{"compound": "free-standing (010) slab of polar orthorhombic (Pca21) ZrO2 with 4 cation layers", "system": "P ∥ c, 2 × (O → 2 F) per face, 27 Å² cell", "method": "one-shot HSE06 on r2SCAN+rVV10 orbitals and geometries", "remark": "not checked against measurements; it may have no barrier to the lower form; only metastable", "surface energy γ (mean of both faces, relative to the crystal and free HF and H2O at 0 K) [J/m²]": -1.0, "energy with respect to the bulk monoclinic (P21/c) phase and isolated HF and H2O molecules at 0 K [meV per cation]": -346.1, "reaction energy relative to the bare film per O replaced by 2 F, consuming HF and releasing H2O (negative if favorable) [eV]": -2.263, "ionization energy shift with respect to the bare film (referenced to the bulk band edge, average of both faces) [eV]": 1.23}
{"compound": "free-standing Hf0.5Zr0.5O2 slab (parent phase: tetragonal P42/nmc, orientation: (101), cation layers: 5)", "system": "indexed using lattice parameters 3.6, 3.6 and 5.2 Å, Hf planes alternating with Zr planes, 2 exchange(s) of type O → 2 F per 45 Å² on each of the two surfaces", "method": "PBEsol on r2SCAN+rVV10 geometries", "remark": "not checked against measurements", "surface energy γ (mean of both faces, relative to the crystal and free HF and H2O at 0 K) [J/m²]": -0.2, "energy with respect to the bulk monoclinic (P21/c) phase and isolated HF and H2O molecules at 0 K [meV per cation]": 45.2, "energy of the parent bulk crystal relative to the bulk monoclinic (P21/c) phase [meV per cation]": 106.6, "reaction energy relative to the bare film per O replaced by 2 F, consuming HF and releasing H2O (negative if favorable) [eV]": -2.019, "absolute difference in E_vac between the top and bottom surfaces [eV]": 0.02}